First-principles data

| Compound | Symmetry | Functional | Remark | Formation energy referenced to the C2/m phases of Y5ScN6 and Ga5ScN6 [meV atom⁻¹] |
|---|---|---|---|---|
| YGa4ScN6 | C2/m | r²SCAN | doubtful: the cell and its end members may not have kept one structure | 70.48 |